First-principles data

compound & case & functional & remark & result \\
\hline
a-InGaZnO (In:Ga:Zn = 2:1:1) & Zn atom (bonded to 4 O; 3.96 Å from the defect) at an O vacancy (charge +2; the missing O was bonded to 4 In; nearest metals In at 2.1 Å, In at 2.2 Å, In at 2.6 Å, In at 2.9 Å and In at 3.5 Å) & LAK on r²SCAN geometries & such values missed their lab check; a learned potential made the glass; the sign means little, as η is near 1 & quadrupole coupling C_Q of ⁶⁷Zn -16.4 MHz \\
SiO$_2$ (amorphous, surface OH: 4.1 nm⁻²) & band of the antisymmetric Si-O stretch of O bonded to two Si (mixed with the bend of OH bonded to Si; one mode per cell) at the reacting site before the step O-H* + O-SiMe2(NMe2)* → (O)2SiMe2* + HNMe2 (earlier: SiMe2(NMe2)2 binds at O-H and loses NMe2 as HNMe2), cell area 1.5 nm² & r²SCAN+rVV10 & such values missed their lab check in r2SCAN+rVV10; one small patch, and a learned potential made the glass & harmonic wavenumber 1061 cm-1 \\
single Si vacancy at the Si-terminated HfSi(100) surface (FeB type) & bulk-terminated, minimum-surface-energy termination & RPBE & not checked against measurements; its lowest form is 2 × Si vacancy plus Si adatom; this ideal face wouldn't be stable in equilibrium & effective formation energy (against the bulk, stoichiometric crystal at 300 °C) 0.08 eV \\
β-Si$_3$N$_4$ & palladium incorporated on the silicon sublattice, M$_{tot}$ = 2 μ_B at q = -2, M$_{tot}$ = 1 μ_B at q = -3 & HISS & such values missed their lab check & emission width at 0 K (electron capture at charge -2) 0.43 eV; emission width at 0 K (hole capture at charge -3) 0.51 eV \\